First-principles data

The band of the bend of OH bonded to Si (mixed with the motion of the slab's own bonds; Si-O stretch of OH bonded to Si; the lower in wavenumber of 2 such; 2 modes per cell) at the reacting site before the step O-HfCl3* + N2H4 → O-HfCl2(NHNH2)* + HCl (earlier: HfCl4 binds at O-H and loses Cl as HCl) on low-cristobalite SiO2(101) (single-silanol coverage: 4.9 nm⁻²) (1.6 nm² per periodic cell) was studied in GGA-PBEsol (remark: not checked against measurements; less sure, as it couples to atoms that were held; rough, from few k-points), where its IR intensity per cell summed over both in-plane directions equals 390 km/mol.